First-principles data

We ran r2SCAN on Ge3 Rh1 Sr1 in P4/nmm (remark: the magnetic order is undecided) and found that its largest atomic moment is 0.33 μB, its magnetisation is 0.00 T, its size of the spin polarisation at Fermi level is 0.00 % and its lead of parallel spins over the best other order is 0.0 meV per magnetic atom. We ran HSE06 on Al3 Cu1 O6 in R3 and found that its theoretical band gap is 2.6 eV. We ran r²SCAN+rVV10 on Cs1 F3 Ga1 in Fm3̄m and found that its net magnetic moment is 0.0 μB/atom. We ran r2SCAN on the (111) surface of Hf9Ta7N24 in P-1 and found that its surface energy is 1.2 J/m2. When Sc3Ta2S10 in P-1 is calculated with r²SCAN+D4, the density is 4.19 g/cm³ and the energy above competing phases is 63 meV/atom. When Al13 As14 Sc1 in R3 is calculated with r²SCAN+rVV10, the bulk modulus is 76 GPa. When MoZn4In7Sn4P15Cl in P1 (element: Sn) is calculated with r2SCAN, the range of the isomer shifts of ¹¹⁹Sn's sites is 0.53 mm/s and the quadrupole splitting of ¹¹⁹Sn is 1.59 mm/s. When Ge3 Zr2 in Pmmn is calculated with r2SCAN, the volume is 19 Å³/atom. We ran r2SCAN on MgNiO3 in R-3 and found that its shear modulus is 102 GPa and its Young's modulus is 258 GPa. When a (100)-oriented surface of Mg2 Pd1 Te2 in I4̄2d is calculated with r2SCAN, the ionization energy is 4.6 eV. We ran r2SCAN on As2 O1 Sc4 in I4/mmm and found that its density is 4.64 g/cm³, its energy above competing phases is 134 meV/atom, its cohesive energy is 5.26 eV/atom and its states at Fermi level is 0.55 per eV per atom. When MgGeP2 in Pca21 is calculated with HSE06, the theoretical band gap is 2.2 eV. In the lab, MgGeP2 (sphalerite, F-43m) shows a band gap of 2.0 eV.